When Cd2HgZnS4 (P3m1) (+0.8% biaxial strain in the (0001) plane) is calculated with GGA-PBE, the calculated Eg^dir is 0.660 eV.